Within Hartree-Fock, LaInZnTe3 [P21/m] is found to have an atomic volume of 45 Å³ per atom. Experiment gives Al2O3 (phase not stated) a mean surface energy of 0.905 J/m² (polycrystal). Al2O3(001) surface [P2_1/c] (7.5 Å thick) was studied in DFT-r2SCAN, where its surface energy per unit area equals 1.4 J/m^2. Within DFT-HSE06, Cs2CuAuBr6 [I4/mmm] is found to have a formation energy from the elements of -1.1 eV per atom. The point defect V_Zn (q = 0) (site 2 of 2) in ordered Cd0.4Hg0.2Zn0.4S [Cm] (30-site supercell) was studied in PBEsol+D3 (remark: doubtful), where its total spin moment ms of the cell equals 0.455 μ_B and its largest atomic spin magnetic moment equals 0.091 μ_B.